| Crystal | Symmetry | Case | Functional | Result |
|---|---|---|---|---|
| RuZrB$_3$ | No. 63 | wavelength: 450, thickness: 10 | DFT (PBEsol) | chroma C* 0.00; flat-surface absorptance averaged over the solar spectrum 46 %; visible light transmission (VLT) at 10 nm film thickness 21 %; spectral width of the hyperbolic region 0.00 eV; polarization-dependent reflectance difference (450 nm) 7 points |
| aluminium tantalate (AlTaO$_4$) | No. 12 | - | r²SCAN, fully quasi-harmonic | r2SCAN full-QHA average linear CTE at 300 K 3.4 ppm/K |
| vanadium dioxyfluoride (VO$_2$F) | No. 1 | - | HSE06 hybrid DFT | computed smallest direct gap 3.16 eV |
| B8 barium monoxide | - | temperature: 300 | Boltzmann equation in PET-MAD, on a structure that the potential relaxed and DFT didn't | coherence fraction κ$_C$/κ$_L$ at 300 K (MLIP, BTE) 6 %; relative contribution of four-phonon processes to the scattering of heat-carrying modes at 300 K, from the Boltzmann transport equation with a machine-learned potential 11 %; phonon MFP at 50% of cumulative κ$_L$ at 300 K from the Boltzmann transport equation with an MLIP 5.6 nm |
| Zn2Ge2SbP3 | C2 | - | a calculation of effective masses (r²SCAN on HSE06's structure, without spin-orbit coupling) | mean hole effective mass m$_h$* 0.37 m_e; conduction-band density of states effective mass 0.26 m_e; lightest principal electron mass 0.18 m_e; electron effective mass in the heaviest direction 0.21 m_e; energy of the next band above the CBM at the same k-point, relative to the CBM 0.55 eV; m*$_{DOS}$,h 0.55 m_e |
| ZnAu$_2$Zr | No. 225 | temperature: 300 | PET-OMAD, anharmonic (SCPH) (on a structure that the potential relaxed and DFT didn't) | lowest static mode wavenumber in the superlattice at 300 K from SCPH using a machine-learned force field 12 1/cm; static frequency of the softest cell-doubling mode at 300 K (SCPH, machine-learned potential) 12 1/cm; anharmonicity measure σ^A at 300 K (SCPH, MLIP) 0.33; MLIP-based SCPH lattice vibrational free energy at 300 K -63.8 meV/atom; dynamical stabilization temperature (SCPH, machine-learned potential) 160 K |
| Be$_2$MgCl$_6$ | No. 12 | - | r²SCAN+rVV10 | enthalpy of formation -1.8 eV per atom |
| CaSrSi$_2$N$_4$ | No. 82 | - | HSE06 hybrid DFT | computed energy gap 5.0 eV |
| ScNi2Al | Fm-3m | - | DFT (PBE) | ρ$_{calc}$ 5.65 g cm⁻³; formation energy ΔE$_{cp}$ relative to the most competing phases -12 meV/atom; cohesive energy of the solid 4.90 eV per atom; DOS(E$_F$) 0.58 per eV per atom |
| CsSbCO$_3$F$_2$ | No. 1 | - | r2SCAN meta-GGA | magnetic moment per atom 0.0 μ_B/atom |
| NaLaSe2 | R-3m | - | DD-RSH-CAM with spin-orbit coupling | computed DD-RSH-CAM direct–fundamental gap difference E$_g$,dir − E$_g$ 0.58 eV |
| tantalum(V) oxybromide (TaOBr$_3$) | No. 71 | - | HSE06+D3 | enthalpy of formation -1.5 eV per atom |